Calculated properties

r²SCAN on HSE06 geometries predicts that Sc on Al's site next to Zr on Al's site in wurtzite AlN (space group P63mc) (charge 0, spin 1/2, about C1 symmetry, nucleus: Al with 4 N at 1.88 to 1.89 Å, 3.2 Å from the atom with the most spin) (remark: the isotropic part lacks core polarization) has an isotropic hyperfine parameter a for ²⁷Al of 17.2 MHz and a ²⁷Al dipolar hyperfine coupling b (A$_{∥}$ = a$_{iso}$ + 2b) of 0.80 MHz.
HSE06 gives Cl on O's site next to Zn on Al's site in α-Al2O3 (space group R-3c) (charge +1, spin 1/2, about C1 symmetry, nucleus: Al with 6 O at 1.82 to 2.01 Å, 1.87 Å from the atom with the most spin) (remark: the isotropic part lacks core polarization) an isotropic hyperfine parameter a for ²⁷Al of -26.7 MHz and a ²⁷Al dipolar hyperfine coupling b (A$_{∥}$ = a$_{iso}$ + 2b) of 1.10 MHz.